Computed values

Q: What does DFT-PBEsol give for InGa5AsSb5 [P3m1, No. 156] (+2.4% uniaxial strain along [0001])?
A: The volume is 28.9 Å³/atom.

Task: estimate the PET-OMAD-S (machine-learned potential) result for TiTa2W4 [C2/m, No. 12].
Answer: volume 16.2 Å³/atom

Task: estimate the DFT-r2SCAN result for PbV2O6 [P-31m].
Answer: volume 12.7 Å³/atom

Task: estimate the DFT-r2SCAN result for LaCu3Sb2 [P-3m1].
Answer: volume 20.3 Å³/atom

Task: estimate the DFT-r2SCAN result for Ga2AsSb [P3m1, No. 156].
Answer: volume 25.8 Å³/atom

Task: estimate the DFT-PBEsol result for SnGe3S4 [Pmmm, No. 47] (at 1.5 GPa).
Answer: volume 19.8 Å³/atom

Q: What does DFT-PBEsol give for C3Si [Pmma, No. 51] (+3% biaxial strain in the (001) plane)?
A: The volume is 8.3 Å³/atom.

Task: estimate the DFT-PBEsol result for Nb2CrB6 [P6/mmm, No. 191].
Answer: volume 8.6 Å³/atom